We ran LDA+U on a nanosheet of rhombohedral chromic chloride (2 monolayers) and found that its maximum site-projected spin moment is 3.085 μ_B. When Cs2MnH5F (I4mm, #107) is calculated with r²SCAN, the maximum site-projected spin moment is 2.988 μ_B. When a neutral Si vacancy (site 3 of 3) in ordered Ge1.5Si1.5N4 (Pm, #6) (28-atom host supercell) is calculated with GGA-PBEsol (remark: doubtful), the maximum site-projected spin moment is 0.333 μ_B. When Te-site Sb (next to 6 Pb) in EuPb3Te4 (Pm-3m, #221) (6.25% Sb doping) is calculated with GGA-PBE, the maximum site-projected spin moment is 6.516 μ_B.